DFT results

TaNiAgAl (F-43m) by HSE12 => lowest optical phonon at the zone centre (negative if imaginary) 145.1 cm⁻¹
Rb2MnI4 (I4/mmm) by LDA (remark: not the ground state) => lowest optical phonon at the zone centre (negative if imaginary) 29.75 cm⁻¹